Q: What does rev-vdW-DF2 give for the reaction HCHO* → HCO* + H* on Mo(110) precovered with 3.6 PF3 per nm² (1.12 nm² cell)?
A: The C-H distance in the transition state (breaking bond) is 1.61 Å, the magnitude of the transition state's imaginary frequency (rigid slab) is 974 cm-1, the net Bader charge on the adsorbate in the transition state is -1.06 e and the zero-point correction to the forward barrier is -0.13 eV.

Task: estimate the rev-vdW-DF2 result for the reaction CH3C(C)CH3* → CH3C(C)CH2* + H* on Al-terminated D023-ZrAl3(110).
Answer: C-H distance in the transition state (breaking bond) 1.82 Å, magnitude of the transition state's imaginary frequency (rigid slab) 818 cm-1, net Bader charge on the adsorbate in the transition state -2.26 e and zero-point correction to the forward barrier -0.17 eV

Task: estimate the rev-vdW-DF2 result for the reaction C2H5* → C2H4* + H* on Si-terminated NiSi2(111) precovered with 15.6 Si per nm² (1.15 nm² cell) (remark: the barrier may be too high, as the path starts above the reactants' lowest state; the surface itself rearranges).
Answer: C-H distance in the transition state (breaking bond) 1.85 Å, magnitude of the transition state's imaginary frequency (rigid slab) 510 cm-1, net Bader charge on the adsorbate in the transition state -0.74 e and zero-point correction to the forward barrier -0.19 eV

Q: What does rev-vdW-DF2 give for the elementary step CH<sub>3</sub>CH<sub>2</sub>C* + * → CH<sub>3</sub>CHC* + H* on Rh(100)?
A: The C-H distance in the transition state (breaking bond) is 1.62 Å, the magnitude of the transition state's imaginary frequency (rigid slab) is 802 cm-1, the net Bader charge on the adsorbate in the transition state is -0.31 e and the zero-point correction to the forward barrier is -0.15 eV.

Q: What does rev-vdW-DF2 give for the surface reaction cyclo[CH<sub>2</sub>CH<sub>2</sub>CH<sub>2</sub>CH<sub>2</sub>CH<sub>2</sub>CH<sub>2</sub>](ads) → cyclo[CH<sub>2</sub>CH<sub>2</sub>CH<sub>2</sub>CH<sub>2</sub>CH<sub>2</sub>CH](ads) + H(ads) on Ir(100)?
A: The C-H distance in the transition state (breaking bond) is 1.52 Å, the magnitude of the transition state's imaginary frequency (rigid slab) is 839 cm-1, the net Bader charge on the adsorbate in the transition state is 0.09 e and the zero-point correction to the forward barrier is -0.09 eV.

Q: What does rev-vdW-DF2 give for the dissociation of adsorbed CpH into adsorbed Cp and H on Pt(111)?
A: The C-H distance in the transition state (breaking bond) is 1.65 Å, the magnitude of the transition state's imaginary frequency (rigid slab) is 715 cm-1, the net Bader charge on the adsorbate in the transition state is 0.21 e and the zero-point correction to the forward barrier is -0.19 eV.

Q: What does rev-vdW-DF2 give for the reaction Ru(acac)3* → Ru(CH3C(O)CHC(CH2)O)(acac)2* + H* on Ru(0001) precovered with 15.7 Zn per nm² (1.59 nm² cell, acac: acetylacetonate)?
A: The C-H distance in the transition state (breaking bond) is 1.67 Å, the magnitude of the transition state's imaginary frequency (rigid slab) is 1127 cm-1, the net Bader charge on the adsorbate in the transition state is -0.78 e and the zero-point correction to the forward barrier is -0.24 eV.

Q: What does rev-vdW-DF2 give for CH<sub>2</sub>CCH(ads) → CH<sub>2</sub>CC(ads) + H(ads) on Al-terminated Ni<sub>2</sub>Al<sub>3</sub>(10-11)?
A: The C-H distance in the transition state (breaking bond) is 1.98 Å, the magnitude of the transition state's imaginary frequency (rigid slab) is 586 cm-1, the net Bader charge on the adsorbate in the transition state is -2.64 e and the zero-point correction to the forward barrier is -0.16 eV.

Q: What does rev-vdW-DF2 give for the reaction Ni(iPr-dad)2* → Ni(CH3CH(CH3)NCHCHNC(CH3)CH3)(iPr-dad)* + H* on Ni/Si-terminated NiSi(111) precovered with 3.9 CH3 per nm² (1.54 nm² cell, iPr-dad: 1,4-diisopropyl-1,4-diazabutadiene)?
A: The C-H distance in the transition state (breaking bond) is 1.54 Å, the magnitude of the transition state's imaginary frequency (rigid slab) is 647 cm-1, the net Bader charge on the adsorbate in the transition state is -0.58 e and the zero-point correction to the forward barrier is -0.17 eV.

Task: estimate the rev-vdW-DF2 result for H loss from CH<sub>2</sub>OH* to give CHOH* and H* on the Si-terminated (210) facet of HfSi (axis convention b < c < a).
Answer: C-H distance in the transition state (breaking bond) 1.69 Å, magnitude of the transition state's imaginary frequency (rigid slab) 1017 cm-1, net Bader charge on the adsorbate in the transition state -1.13 e and zero-point correction to the forward barrier -0.19 eV

Q: What does rev-vdW-DF2 give for conversion of the ring species cyclo[CH<sub>2</sub>CH<sub>2</sub>CH<sub>2</sub>CH<sub>2</sub>CH<sub>2</sub>CH<sub>2</sub>]* to cyclo[CH<sub>2</sub>CH<sub>2</sub>CH<sub>2</sub>CH<sub>2</sub>CH<sub>2</sub>CH]* with release of H* onto Si/Ti-terminated Ti<sub>5</sub>Si<sub>3</sub>(0001) (remark: the program warned about an electronic state)?
A: The C-H distance in the transition state (breaking bond) is 1.49 Å, the magnitude of the transition state's imaginary frequency (rigid slab) is 883 cm-1, the net Bader charge on the adsorbate in the transition state is -0.54 e and the zero-point correction to the forward barrier is -0.10 eV.